Simulation summary

Calculations on an As vacancy with 2 added F near the interface of Al2O3 on As-terminated GaAs(001) (0.7 Å deep in GaAs, interface 1, top As-terminated GaAs(001)/Al2O3 interface) with hybrid DFT (HSE06) (remark: one site in one model; the defect moves or rebonds away from this site; includes a wider rearrangement of the stack; not checked against measurements) yield a binding energy (positive if bound) relative to 2 separate atoms of interstitial F 8.9 Å into the GaAs (Fermi level at the VBM of GaAs) of 7.80 eV.